Simulation summary

We ran CCSD(T)//ωB97X-D3(BJ) on the gas-phase dissociation SnMe3(OH) → SnMe2(OH) + CH3 (remark: not checked against measurements) and found that its bond dissociation energy at 0 K is 2.97 eV.
We ran ωB97M-V//ωB97X-D3(BJ) on the gas-phase dissociation GeHI2 → GeHI + I (remark: not checked against measurements) and found that its bond dissociation energy at 0 K is 1.30 eV.